Simulation summary

AM05 predicts that SnPb5SeTe3S2 (space group Pm) (remark: doubtful: it includes the strain energy of another functional's geometry) has a formation energy referenced to the Pm phases of SnPb5SeTe5 and SnPb5SeS5 of 46.26 meV/atom.